Calculations on BaH₂GeO₄ in I-42d with DFT-r2SCAN (remark: doubtful) yield a hole conductivity effective mass (directional harmonic mean) of 4.633 m₀.
Calculations on the (001) face of GaCsS₂-mC16 in C2/c (5.5 Å film) with PBE+D3(BJ) yield an IP of 4.95 eV.